Calculated properties

Task: estimate the r²SCAN result for the (110) surface of Ti4PdZn [P4/mmm].
Answer: work function 4.26 eV

Q: What does r²SCAN give for a (110)-oriented surface of nickel trialuminide (NiAl₃) [Pnma] (spin polarization neglected)?
A: The work function is 4.25 eV.

Q: What does r²SCAN give for Nb₃Sr₂Li₂O₁₀ (100) [I4/mmm]?
A: The work function is 2.36 eV.

Q: What does r²SCAN give for Zr₆ZnN₃ (20-1) [P2₁/m]?
A: The work function is 3.96 eV.

Q: What does r²SCAN give for PbRhMn₂ (112) [I-4m2]?
A: The work function is 4.22 eV.

Task: estimate the r²SCAN result for the (113) surface of Mn6GeSi [P4/mmm].
Answer: work function 4.36 eV

Task: estimate the r²SCAN result for Pd₃MgP₂ (001) [C2/m].
Answer: work function 4.82 eV

Task: estimate the r²SCAN result for AlZnPd₂La (112) [P4/nmm].
Answer: work function 3.64 eV

Task: estimate the r²SCAN result for Ir₃Si (103) [I4/mcm].
Answer: work function 5.03 eV

Q: What does r²SCAN give for Ga₂Mn (110) [P-1]?
A: The work function is 4.44 eV.

Q: What does r²SCAN give for RhY₃ (010) [Pnma]?
A: The work function is 2.86 eV.

Q: What does r²SCAN give for In₂Ir (110) [Fm-3m]?
A: The work function is 4.25 eV.